Within HSE06@PBE, a (110)-oriented B3 MgSe surface (8.4-Å-thick slab) is found to have an ionization energy of 6.95 eV.
Within PBE, the (11-20) surface of ScGaN2 (space group P3m1) (6.7 Å film) is found to have an average nearest-neighbor distance ⟨d$_{NN}$⟩ of 1.956 Å, a slab thickness between the outermost nuclei of 5.320 Å and a shortest nearest-neighbor distance of 1.871 Å.
Within WC, a substitutional F dopant in C (space group Fd$\bar{3}$m, No. 227) (1 out of 32) is found to have a total spin magnetic moment of the cell of 1 μB and a largest atomic spin magnetic moment of 0.109 μB.
a (010)-oriented GeSiO$_{4}$ surface (space group Cmmm, No. 65) (12.3-Å-thick slab) was studied in PBE+D3(BJ) (remark: doubtful: it includes the strain energy of another functional's geometry), where its surface energy σ equals 1.31 J m-2.
Experimentally, bulk RbF (rock salt, Fm-3m) has a band gap of 10.3 eV (mostly low-temperature values). The (001) surface of rock-salt RbF (space group Fm-3m) (14.4 Å film) was studied in PBEsol (remark: doubtful), where its theoretical band-gap energy equals 5.53 eV.
Within r2SCAN, Pt$_{3}$In$_{2}$ (space group P6$_{3}$/mmc, No. 194) (remark: doubtful: it includes the strain energy of another functional's geometry) is found to have an E$_{form}$ of -0.58 eV/atom.
A neutral Ni vacancy in delta-Al$_{3}$Ni$_{2}$ (in the aluminum-rich limit, using a cell of 30 atoms) was studied in PET-OMat-S (machine-learned potential), where its formation energy equals 0.43 eV.
Within PBEsol, Sr$_{2}$TiNbO$_{6}$ (space group P4/mmm, No. 123) is found to have a near-Fermi-level density of states (DOS, window half-width ≈ 0.4 eV) of 0.209 states/eV per atom.
a (10$\bar{1}$0)-oriented InN surface (12.2-Å-thick slab) was studied in LDA, where its average nearest-neighbor distance ⟨d$_{NN}$⟩ equals 2.086 Å, its slab thickness between the outermost nuclei equals 10.08 Å and its shortest nearest-neighbor distance equals 2.016 Å.
A sheet of Si$_{3}$H (H → Br in the outermost H layer) was studied in WC, where its ionization energy equals 5.16 eV.
A (001) film of Ta (about 10 Å thick, with Fe for the outermost Ta) was studied in PBEsol, where its E$_{vac}$ − E$_{F}$ equals 4.34 eV.
When undoped BaS (rock salt, Fm-3m) is measured, the band gap is 3.8 eV. A neutral Ba vacancy in B1 BaS (32 atoms per supercell) was studied in PBE (remark: doubtful: the moment doesn't fit the electron count, so bands are partly filled on this k-mesh), where its theoretical largest energy gap near the Fermi level equals 2.296 eV and its theoretical highest occupied to lowest unoccupied eigenvalue gap equals 0.000 eV.